DFT-PBEsol predicts that trigonal Cd<sub>3</sub>Hg<sub>3</sub>S<sub>3</sub>TeSe<sub>2</sub> (P31m) has a formation energy of -0.3 eV atom⁻¹.
DFT-PBE predicts that ScGaAlN3 (P3m1) has a calculated E<sub>g</sub> (direct) of 2.445 eV.